First-principles data

monoclinic HfO2 [P21/c], vanadium (V, which isn't a vacancy) on Hf's site, charge -2, spin 3/2, about C1 symmetry, nucleus: Hf with 7 O at 2.01 to 2.27 Å, 3.11 Å from the atom with the most spin by r2SCAN on HSE06 geometries → net spin within the atom's Voronoi cell 0.008 electrons